Calculated properties

r2SCAN predicts that DyRu2SiC (space group Cmcm, orthorhombic) has a formation energy of -0.71 eV/atom.

r2SCAN predicts that filled skutterudite UFe4P12 has a formation energy of -0.55 eV/atom.